Calculated properties

Within DFT (r2SCAN), Sm3ZrSb5 (space group P63/mcm) is found to have an enthalpy of formation of -1.09 eV atom⁻¹.
Within hybrid DFT (HSE06), CsSbSe₂ (space group P2₁/c, no. 14) is found to have a calculated band gap Eg of 1.92 eV.
BiSbS2F2 (space group P21) was studied in r2SCAN+D4, where its calculated band gap Eg equals 1.85 eV.
Li₄NdTe₃ (lithium neodymium telluride) (space group R3̄m, no. 166) was studied in DFT (r2SCAN), where its enthalpy of formation equals -1.31 eV atom⁻¹.
AsO₂Cl₃ (space group Cc, no. 9) was studied in r2SCAN+D4, where its crystallographic density Dx equals 2.43 g/cm^3 and its energy relative to competing phases equals 158 meV atom⁻¹.
CsPtPb₄ intermetallic (space group I4/mcm, no. 140) was studied in DFT (r2SCAN), where its enthalpy of formation equals -0.28 eV atom⁻¹.
Hf₂Ni₂Bi intermetallic (space group P4/mbm, no. 127) was studied in DFT (r2SCAN), where its crystallographic density Dx equals 13.00 g/cm^3, its energy relative to competing phases equals 67 meV atom⁻¹, its cohesive energy equals 5.23 eV atom⁻¹ and its DOS at EF equals 0.34 per eV per atom.
Within hybrid DFT (HSE06), Ba2SbBr (space group R-3m) is found to have a calculated band gap Eg of 1.46 eV.
Within DFT (PBE), RbCaBi intermetallic (space group P4/nmm, no. 129) is found to have an enthalpy of formation of -0.72 eV atom⁻¹.
Within DFT (r2SCAN), TbRuAl₄Ge₂ (terbium ruthenium aluminum germanide) (space group R3̄m, no. 166) is found to have an atomic volume of 19.0 A^3/atom.
Within DFT (PBE), V₃B₂O₈ (space group C2/m, no. 12) is found to have a crystallographic density Dx of 4.56 g/cm^3, an energy relative to competing phases of 86 meV atom⁻¹, a cohesive energy of 6.38 eV atom⁻¹ and a DOS at EF of 0.03 per eV per atom.
Within r2SCAN+U, Ba₂AgMoO₆ (barium silver molybdenum oxide) (space group P4/mnc, no. 128) is found to have an atomic volume of 14.5 A^3/atom.